First-principles data

According to r²SCAN + spin-orbit coupling, rhombohedral boron subarsenide (B$_6$As) (space group R$\bar{3}$m) has a valence spin splitting of 0.00 meV, a valence spin splitting coefficient α of 0.00 eV Å, a conduction spin splitting of 0.00 meV and a conduction spin splitting coefficient α of 0.00 eV Å.